{"compound": "As-doped a-Ti0.50(Si,Ge)0.50/Si0.5Ge0.5 contact sample 11 (dopant on Si site 2, plane 1, coordination: 2 Ge + 2 Si)", "method": "r2SCAN (VASP, relaxed)", "impurity segregation energy from the bulk [eV]": -0.694, "electron SBH shift [eV]": -0.499, "ΔV (doped − undoped) [Å³]": 2.86}
{"compound": "carbon impurity occupying germanium site 2 in plane 1, surrounded by 4 Ge, at an amorphous Ni0.50Ge0.50 contact on germanium (sample 1)", "method": "PET-MAD (a learned potential, unrelaxed)", "impurity segregation energy from the bulk [eV]": -0.0672}